Simulation summary

| formula | space group | case | method | remark | result |
|---|---|---|---|---|---|
| Sc2AlGe2 | P4/mbm | - | PBE | - | net spin moment 0.00 μB/atom |
| GdBi3O6 | P2/c | U: 5, valence: 3 | r2SCAN+U, with Gd³⁺ and U = 5 eV | - | uppermost filled 4f level position calculated with r2SCAN + Hubbard U -5.1 eV; r2SCAN+U energy of the lowest unoccupied 4f state 6.9 eV |
| Cs3MnSiO5 | Pmc2_1 | - | r2SCAN+U | - | atomic volume 21.6 Å3/atom |
| LiMnF4 | P1 | - | r2SCAN+U | the magnetic order is undecided | largest atomic magnetic moment 3.28 μ_B; μ0M 0.40 T; E(lowest non-FM order) − E(FM) 0.0 meV per magnetic atom |